Computed values

A Li_i center in zinc-blende indium monoarsenide in F-43m, No. 216 (q = +1, n_def = 1 × 10²⁰ cm⁻³, no scattering by free carriers) was studied in HSE06 (partly with r2SCAN force constants) + T-matrix and Boltzmann transport (remark: the same calculation in r2SCAN missed its lab check on dopants that give free carriers; the defect's scattering is probably a little low), where its lattice thermal conductivity at 300 K with defect scattering from force-constant changes only (defect mass neglected) equals 22.7 W/(m K).
Within PBEsol (partly with r2SCAN force constants) + T-matrix and Boltzmann transport, Er on C's site in 3C-SiC in F-43m (charge +3, Er relaxed off the site, like an interstitial beside a vacancy, no free-carrier scattering) (remark: the same calculation in r2SCAN missed its lab check on dopants that give free carriers; the defect's scattering is probably a little low; may not be converged in the phonon mesh; from a small supercell, whose images affect the defect strongly) is found to have a lattice contribution to the thermal conductivity at 300 K with 1 × 10¹⁷ defects per cm³ of 478 W/(m K), a phononic thermal conductivity at 300 K with 1 × 10¹⁸ defects per cubic centimeter of 445 W/(m K), a lattice thermal conductivity at 300 K for a defect concentration of 1 × 10¹⁹ cm⁻³ of 304 W/(m K) and a lattice thermal conductivity κL (300 K, 1e20 defects/cm³) of 108 W/(m K).